First-principles data

According to r²SCAN, Ag3Mg2SbO6 in P3112 has a rms displacement at 298 K (O, c) of 0.073 Å and a rms displacement at 298 K (O, perpendicular to c) of 0.079 Å.
At the r2SCAN+SOC level, Cu2HgSnTeSe3 in Cm, no. 8 (remark: The undoped crystal's own electrons and holes change the coefficient by 10 μV/K or more up to 10²⁰ per cm³ at 300 K, up to 10²⁰ at 600 K and up to 10²⁰ at 900 K, and the second set's often at heavier doping and lower temperature too. Those values, of which some even have their sign reversed, hang on the overlap, and on giving electrons and holes the same relaxation time. r2SCAN can close a real gap) shows a undoped Seebeck coefficient (300 K) of -24 μV/K, a undoped Seebeck coefficient (600 K) of -41 μV/K and a undoped Seebeck coefficient (900 K) of -45 μV/K.
According to r2SCAN+SOC, electrons in CaGa2Se2S2 in Cccm has a highest power factor over relaxation time (300 K) of 7.9 ×10¹⁰ W/(m K² s), a highest power factor over relaxation time (600 K) of 21 ×10¹⁰ W/(m K² s) and a highest power factor over relaxation time (900 K) of 32 ×10¹⁰ W/(m K² s).
At the r²SCAN level, Mg2InNbO6 in R3 shows a mean static permittivity of 16.5, a mean polar phonon of 79 meV and a mean phonon of 46 meV.
At the r²SCAN level, Mg3ZnS4 in P-43m shows an elastic constant (C11) of 81.9 GPa, an elastic constant (C12) of 55.3 GPa and an elastic constant (C44) of 34.5 GPa.
According to r²SCAN, Al5As3Se3 in Pmm2, no. 25 (temp. 600 K) has a lattice thermal conductivity of 7.1 W/(m K), an isotopically pure lattice thermal conductivity of 7.3 W/(m K), a lattice thermal conductivity in 100 nm grains of 4.5 W/(m K), a lattice thermal diffusivity of 4.3 mm²/s, an isochoric heat capacity of 1.67 MJ/(m³ K) and a heat capacity weighted anharmonic linewidth percent of frequency of 1.2.
According to r²SCAN, LaCuGa3 in I4mm, no. 107 has a rms displacement at 298 K (La, c) of 0.090 Å, a rms displacement at 298 K (La, perpendicular to c) of 0.074 Å, a rms displacement at 298 K (Cu, c) of 0.091 Å, a rms displacement at 298 K (Cu, perpendicular to c) of 0.095 Å, a rms displacement at 298 K (Ga, c) of 0.090 Å and a rms displacement at 298 K (Ga, perpendicular to c) of 0.093 Å.
At the r²SCAN level, η2-CuAl in C2/m (remark: without LO-TO splitting) shows a highest zone-center phonon of 397 cm⁻¹.
At the r2SCAN+rVV10 level, ordered Sc2Te2.5Se0.5 in C2/m, no. 12 (temp. 300 K) shows a frequency below which heat is carried (50%) of 40 cm-1 and a frequency below which heat is carried (90%) of 104 cm-1.
At the r2SCAN+U level, CuCo2(PO4)2 in P-1, no. 2 shows a rms displacement along one axis at 0 K (Cu) of 0.042 Å, a rms displacement along one axis at 0 K (Co) of 0.042 Å, a rms displacement along one axis at 0 K (P) of 0.039 Å and a rms displacement along one axis at 0 K (O) of 0.056 Å.
At the r2SCAN+SOC level, electrons in SnGeS3 in P21/c shows a Seebeck coefficient at 900 K (doping 1e+18 per cm³) of -733 μV/K, a Seebeck coefficient at 900 K (doping 1e+19 per cm³) of -535 μV/K, a Seebeck coefficient at 900 K (doping 1e+20 per cm³) of -339 μV/K and a Seebeck coefficient at 900 K (doping 1e+21 per cm³) of -153 μV/K.
At the r²SCAN level, Eu(ClO4)3 in P63/m, no. 176 shows a nearest neighbours (Cl–O) of 1.41 Å and a nearest neighbours (Eu–O) of 2.44 Å.